DFT results

formula; symmetry; system; theory; remark; result; observed
Al2Pd3; I4/mmm, no. 139; -; r²SCAN; -; N(E) within ~0.4 eV of EF 0.323 states/eV per atom; -
zinc-blende SiGe; F-43m; -; GFN1-xTB (tight binding); -; volume 23.1 Å^3/atom; -
Ni2SeTe; P4mm; sheet, 3 layers; r²SCAN; doubtful; work function φ 5.10 eV; -
rock salt vanadium carbide(001) surface; Fm-3m, no. 225; 16.6 Å thick layer; GGA-PBE; -; calculated Eg 0.00 eV; bulk VC (NaCl type, Fm-3m): band gap 0 eV (a metal, no gap)
lead sulfide(11-20) surface; P63mc, no. 186; 8.2 Å thick layer; r²SCAN; -; surface formation energy 0.32 J/m2; -
Nb2Mo3; -; (100)-oriented slab, ≈13-Å-thick layer, film plane {211} in the underlying cubic frame; WC; -; N(E) within ~0.2 eV of EF 0.756 states/eV per atom; -
TiNbSi2; Cmmm, no. 65; -; PET-OMAD-S (machine-learned potential); -; "GH 57.59 GPa; modulus of elasticity (Hill average) 152.8 GPa; Voigt-Reuss-Hill Poisson ratio ν_VRH 0.327; longitudinal wave velocity of the polycrystalline aggregate 6.399 km/s; S-wave velocity of the polycrystalline material 3.247 km/s; Debye temperature (elastic) 439.7 K"; -
Hf4Al3; Cmmm, no. 65; Cd_Al center, 1 out of 12; GGA-PBEsol; -; energy of substitution 0.80 eV; -
MgCdSn2O6; R3; N substituting for O (4-fold site), 16.7% N; GGA-PBEsol; -; net spin magnetic moment per cell 1 Bohr magnetons; -
MoAl5; C2/c, no. 15; Pb_Al center (next to 10 Al and 2 Mo), 1 out of 30; GGA-PBE; -; N(E) within ~0.4 eV of EF 0.296 states/eV per atom; -
ordered Cd0.5Zn0.5S(11-20) surface; P3m1, no. 156; 5.9 Å thick layer; GGA-PBEsol; -; valence band maximum below the vacuum level 6.12 eV; -
ordered In0.6Al0.4As0.4Sb0.6(100) surface; Imm2, no. 44; 4.4 Å thick layer; rev-vdW-DF2; -; valence band maximum below the vacuum level 4.92 eV; -